Task: estimate the HISS result for LiLuS2 in R-3m.
Answer: elastic stiffness constant C44 23.26 GPa, Poisson's ratio (Hill) 0.240, longitudinal sound velocity vl (polycrystalline) 4.394 km/s, aggregate shear-wave velocity VS 2.569 km/s and Debye characteristic temperature from elastic data 315.7 K

Q: What does MACE-MPA-0 (machine-learned potential) give for VRh2Ga in I4/mmm?
A: The elastic stiffness constant C44 is 82.88 GPa, the Poisson's ratio (Hill) is 0.323, the longitudinal sound velocity vl (polycrystalline) is 5.569 km/s, the aggregate shear-wave velocity VS is 2.846 km/s and the Debye characteristic temperature from elastic data is 395.6 K.

Q: What does MACE-MPA-0 (machine-learned potential) give for HgZn2S2Se in R3m?
A: The elastic stiffness constant C44 is 16.88 GPa, the Poisson's ratio (Hill) is 0.334, the longitudinal sound velocity vl (polycrystalline) is 3.787 km/s, the aggregate shear-wave velocity VS is 1.889 km/s and the Debye characteristic temperature from elastic data is 220.6 K.

Q: What does rigid-ion Morse (force field) give for Ca3Al2O6 in I4/mmm?
A: The elastic stiffness constant C44 is 64.21 GPa and the Poisson's ratio (Hill) is 0.362.

Q: What does PET-OMat-S (machine-learned potential) give for Zr2Ni2Au in P4/mbm?
A: The elastic stiffness constant C44 is 63.65 GPa, the max. Γ phonon freq. (computed cell) is 253.7 cm-1, the Poisson's ratio (Hill) is 0.334, the longitudinal sound velocity vl (polycrystalline) is 4.692 km/s, the aggregate shear-wave velocity VS is 2.341 km/s and the Debye characteristic temperature from elastic data is 307.1 K.

Q: What does PET-MAD-S 1.6 (machine-learned potential) give for Ti2Mo5 in R-3m?
A: The elastic stiffness constant C44 is 84.77 GPa, the Poisson's ratio (Hill) is 0.316, the longitudinal sound velocity vl (polycrystalline) is 5.595 km/s, the aggregate shear-wave velocity VS is 2.899 km/s and the Debye characteristic temperature from elastic data is 385.4 K.

Task: estimate the PET-OMat-S (machine-learned potential) result for MgLaZnIn2 in I-4m2.
Answer: elastic stiffness constant C44 29.73 GPa, Poisson's ratio (Hill) 0.281, longitudinal sound velocity vl (polycrystalline) 3.780 km/s, aggregate shear-wave velocity VS 2.087 km/s and Debye characteristic temperature from elastic data 236.2 K

Q: What does PET-OMat-S (machine-learned potential) give for TaNi4Al5 in P4/mmm?
A: The elastic stiffness constant C44 is 119.1 GPa, the Poisson's ratio (Hill) is 0.294, the longitudinal sound velocity vl (polycrystalline) is 6.058 km/s, the aggregate shear-wave velocity VS is 3.271 km/s and the Debye characteristic temperature from elastic data is 463.0 K.

Task: estimate the r²SCAN result for Sr2AgSbO6 in I4/m.
Answer: elastic stiffness constant C44 2.53 GPa and Poisson's ratio (Hill) 0.409

Task: estimate the PET-OMAD-S (machine-learned potential) result for Mg3La3Ir2Au in P-62m.
Answer: elastic stiffness constant C44 30.74 GPa, Poisson's ratio (Hill) 0.338, longitudinal sound velocity vl (polycrystalline) 3.549 km/s, aggregate shear-wave velocity VS 1.758 km/s and Debye characteristic temperature from elastic data 208.0 K

Task: estimate the SevenNet-0 (machine-learned potential) result for FePt4Pd4 in I4/mmm.
Answer: elastic stiffness constant C44 71.16 GPa, Poisson's ratio (Hill) 0.377, longitudinal sound velocity vl (polycrystalline) 3.831 km/s, aggregate shear-wave velocity VS 1.702 km/s and Debye characteristic temperature from elastic data 231.1 K

Task: estimate the SevenNet-l3i5+D3(BJ) (machine-learned potential) result for BaAl2S4 in P4/nbm.
Answer: elastic stiffness constant C44 17.99 GPa, Poisson's ratio (Hill) 0.274, longitudinal sound velocity vl (polycrystalline) 4.353 km/s, aggregate shear-wave velocity VS 2.427 km/s and Debye characteristic temperature from elastic data 275.0 K

Task: estimate the GGA-PBEsol result for HgAsP in R3m.
Answer: elastic stiffness constant C44 4.00 GPa and Poisson's ratio (Hill) 0.292

Task: estimate the MACE-MPA-0 (machine-learned potential) result for Ca3RhIn3Ge2 in P-62m.
Answer: elastic stiffness constant C44 42.63 GPa, Poisson's ratio (Hill) 0.257, longitudinal sound velocity vl (polycrystalline) 4.253 km/s, aggregate shear-wave velocity VS 2.431 km/s and Debye characteristic temperature from elastic data 281.9 K

Task: estimate the PET-OMAD-S (machine-learned potential) result for Ag8Al in I4/mmm.
Answer: elastic stiffness constant C44 50.60 GPa, Poisson's ratio (Hill) 0.348, longitudinal sound velocity vl (polycrystalline) 4.065 km/s, aggregate shear-wave velocity VS 1.960 km/s and Debye characteristic temperature from elastic data 258.0 K

Task: estimate the MACE-MPA-0 (machine-learned potential) result for Y3Pt2AgIn3 in P-62m.
Answer: elastic stiffness constant C44 54.43 GPa, Poisson's ratio (Hill) 0.313, longitudinal sound velocity vl (polycrystalline) 3.901 km/s, aggregate shear-wave velocity VS 2.036 km/s and Debye characteristic temperature from elastic data 239.9 K

Q: What does MACE-MPA-0 (machine-learned potential) give for RhCu2In in I-4m2?
A: The elastic stiffness constant C44 is 62.17 GPa, the Poisson's ratio (Hill) is 0.355, the longitudinal sound velocity vl (polycrystalline) is 4.320 km/s, the aggregate shear-wave velocity VS is 2.047 km/s and the Debye characteristic temperature from elastic data is 279.3 K.

Task: estimate the MACE-MPA-0 (machine-learned potential) result for BaNbRhAs2 in I-4m2.
Answer: elastic stiffness constant C44 26.32 GPa, Poisson's ratio (Hill) 0.350, longitudinal sound velocity vl (polycrystalline) 4.111 km/s, aggregate shear-wave velocity VS 1.976 km/s and Debye characteristic temperature from elastic data 231.3 K

Task: estimate the PET-MAD-S 1.6 (machine-learned potential) result for AuCuSn2 in R-3.
Answer: elastic stiffness constant C44 28.45 GPa, Poisson's ratio (Hill) 0.366, longitudinal sound velocity vl (polycrystalline) 3.400 km/s, aggregate shear-wave velocity VS 1.561 km/s and Debye characteristic temperature from elastic data 190.2 K

Q: What does PET-OMAD-S (machine-learned potential) give for Sc2TiNbGe2 in P-4m2?
A: The elastic stiffness constant C44 is 54.18 GPa and the Poisson's ratio (Hill) is 0.311.

Task: estimate the PET-MAD-S 1.6 (machine-learned potential) result for La3RhPt2Sn3 in P-62m.
Answer: elastic stiffness constant C44 48.42 GPa, Poisson's ratio (Hill) 0.293, longitudinal sound velocity vl (polycrystalline) 3.781 km/s, aggregate shear-wave velocity VS 2.045 km/s and Debye characteristic temperature from elastic data 236.6 K

Q: What does r²SCAN+rVV10 give for GaN in P-6m2?
A: The elastic stiffness constant C44 is 21.18 GPa and the Poisson's ratio (Hill) is 0.292.
Measurements on GaN (P63mc) find a Poisson's ratio of 0.18 (single crystal, 298 K).

Task: estimate the PET-OMAD-S (machine-learned potential) result for YAuCuSi2 in I-4m2.
Answer: elastic stiffness constant C44 67.08 GPa, Poisson's ratio (Hill) 0.293, longitudinal sound velocity vl (polycrystalline) 4.942 km/s, aggregate shear-wave velocity VS 2.672 km/s and Debye characteristic temperature from elastic data 348.1 K

Task: estimate the PET-MAD-S 1.6 (machine-learned potential) result for FrNbF6 in R-3.
Answer: elastic stiffness constant C44 6.78 GPa, Poisson's ratio (Hill) 0.288, longitudinal sound velocity vl (polycrystalline) 2.414 km/s, aggregate shear-wave velocity VS 1.317 km/s and Debye characteristic temperature from elastic data 163.5 K

Task: estimate the MACE-MPA-0 (machine-learned potential) result for Sc4ZrPd5 in P4/mmm.
Answer: elastic stiffness constant C44 39.43 GPa, Poisson's ratio (Hill) 0.370, longitudinal sound velocity vl (polycrystalline) 4.450 km/s, aggregate shear-wave velocity VS 2.021 km/s and Debye characteristic temperature from elastic data 257.2 K

Q: What does MACE-MPA-0 (machine-learned potential) give for Cr4ZnC2P in P-6m2?
A: The elastic stiffness constant C44 is 107.6 GPa, the Poisson's ratio (Hill) is 0.264, the longitudinal sound velocity vl (polycrystalline) is 6.867 km/s, the aggregate shear-wave velocity VS is 3.887 km/s and the Debye characteristic temperature from elastic data is 582.3 K.

Q: What does GGA-PBEsol give for SbP3 in R3?
A: The elastic stiffness constant C44 is 39.09 GPa, the Poisson's ratio (Hill) is 0.303, the longitudinal sound velocity vl (polycrystalline) is 3.916 km/s, the aggregate shear-wave velocity VS is 2.081 km/s and the Debye characteristic temperature from elastic data is 248.6 K.

Task: estimate the PET-MAD-S 1.6 (machine-learned potential) result for BeZnGe2As4 in I-42m.
Answer: elastic stiffness constant C44 58.07 GPa, Poisson's ratio (Hill) 0.225, longitudinal sound velocity vl (polycrystalline) 5.024 km/s, aggregate shear-wave velocity VS 2.994 km/s and Debye characteristic temperature from elastic data 356.4 K

Task: estimate the PET-OMAD-S (machine-learned potential) result for ordered Mg0.5Zn0.5Pd in P4/mmm.
Answer: elastic stiffness constant C44 73.70 GPa, Poisson's ratio (Hill) 0.323, longitudinal sound velocity vl (polycrystalline) 4.611 km/s, aggregate shear-wave velocity VS 2.360 km/s and Debye characteristic temperature from elastic data 321.9 K

Task: estimate the PET-OMat-S (machine-learned potential) result for BaMg2Zn2Ge2 in R-3m.
Answer: elastic stiffness constant C44 32.45 GPa, Poisson's ratio (Hill) 0.266, longitudinal sound velocity vl (polycrystalline) 3.787 km/s, aggregate shear-wave velocity VS 2.138 km/s and Debye characteristic temperature from elastic data 251.0 K

Q: What does SevenNet-0 (machine-learned potential) give for Ba2CaScTi2O9 in P-3m1?
A: The elastic stiffness constant C44 is 61.97 GPa, the max. Γ phonon freq. (computed cell) is 714.0 cm-1, the Poisson's ratio (Hill) is 0.288, the longitudinal sound velocity vl (polycrystalline) is 6.888 km/s, the aggregate shear-wave velocity VS is 3.760 km/s and the Debye characteristic temperature from elastic data is 527.7 K.

Task: estimate the MACE-MPA-0 (machine-learned potential) result for ordered Ta0.75Nb0.25C in R-3m.
Answer: elastic stiffness constant C44 233.5 GPa and Poisson's ratio (Hill) 0.266